Computed values

MACE-MPA-0 (machine-learned potential) predicts that NiAs-type niobium monosulfide (space group P63/mmc, hexagonal) (-0.75% strain applied along the [11-20] axis) has an energy relative to the unstrained cell of 0.414 meV/atom and a uniaxial stress, positive in tension of -1.129 GPa. BLYP predicts that Ca5Bi2O2 (space group P4/mmm, tetragonal) (+3.6% equibiaxial strain in (001)) has an energy relative to the unstrained cell of 20.69 meV/atom and a mean in-plane stress, positive in tension of 3.527 GPa. MEAM (force field) gives Pd5Cu (space group Cmmm, orthorhombic) (-0.75% equibiaxial strain in (001)) an energy relative to the unstrained cell of 0.696 meV/atom and a mean in-plane stress, positive in tension of -1.072 GPa. r²SCAN+D3(BJ) predicts that HfPt2Se4Te2 (space group Cm, monoclinic) (-1% equibiaxial strain in (001)) has an energy relative to the unstrained cell of 2.133 meV/atom and a mean in-plane stress, positive in tension of -1.288 GPa. r²SCAN+D3(BJ) gives ZrS3 (space group P21/m) (-2.25% uniaxial strain along [001]) an energy relative to the unstrained cell of 1.833 meV/atom and a uniaxial stress, positive in tension of -1.226 GPa. PET-OMat-S (machine-learned potential) predicts that CdMoF6 (space group R-3, rhombohedral) (+1.6% equibiaxial strain in (0001)) (remark: doubtful: it relaxed to a cell whose proportions differ from the given one's by over 8%) has an energy relative to the unstrained cell of 0.362 meV/atom and a mean in-plane stress, positive in tension of 0.222 GPa. PET-OMAD-S (machine-learned potential) predicts that Ta2Cr3C2N3 (space group P3m1, trigonal) (-2.25% equibiaxial strain in (0001)) has an energy relative to the unstrained cell of 21.16 meV/atom and a mean in-plane stress, positive in tension of -17.02 GPa. r2SCAN meta-GGA gives LaYO3 (lanthanum yttrium oxide) (space group Imma, orthorhombic) (-2% equibiaxial strain in (100)) an energy relative to the unstrained cell of 11.50 meV/atom and a mean in-plane stress, positive in tension of -5.892 GPa. PET-OMat-S (machine-learned potential) predicts that open-framework silicon (Si24) (shear strain of +3.38% between the [010] and [100] directions) has an energy relative to the unstrained cell of 3.579 meV/atom and a shear stress of 1.550 GPa. MACE-MPA-0 (machine-learned potential) predicts that PbCdSTe (space group R3m, rhombohedral) (+3% biaxial strain parallel to (0001), zero out-of-plane strain) has an energy relative to the unstrained cell of 14.02 meV/atom and a mean in-plane stress, positive in tension of 2.194 GPa. PET-MAD-S 1.6 (machine-learned potential) gives PbSiGe6 (space group I-4, tetragonal) (-2.25% biaxial strain parallel to (110), zero out-of-plane strain) an energy relative to the unstrained cell of 11.50 meV/atom and a mean in-plane stress, positive in tension of -3.509 GPa. N12 gives Mg5NiIn (space group P4/mmm) (+0.75% biaxial strain in the (001) plane) (remark: doubtful) an energy relative to the unstrained cell of 0.241 meV/atom. DFT (PBEsol) predicts that RhSnTe (space group P21/c, monoclinic) (+3% equibiaxial strain in (010)) has an energy relative to the unstrained cell of 22.87 meV/atom and a mean in-plane stress, positive in tension of 5.338 GPa. DFT (PBEsol) gives Mg3S2Te (space group P-3m1, trigonal) (-2% strain applied along the [11-20] axis) an energy relative to the unstrained cell of 2.589 meV/atom and a uniaxial stress, positive in tension of -2.060 GPa. CHGNet 0.3.0 (machine-learned potential) gives Si2CGe (space group Pmc21) (-1% biaxial strain in the (100) plane) (remark: doubtful: it relaxed to a cell whose proportions differ from the given one's by over 8%) an energy relative to the unstrained cell of 1.566 meV/atom and a mean in-plane stress, positive in tension of -1.640 GPa. DFT (PBEsol) predicts that monoclinic zirconia (space group P21/c, monoclinic) (shear strain of +4.5% between the [010] and [100] directions) has an energy relative to the unstrained cell of 9.637 meV/atom and a shear stress of 5.861 GPa.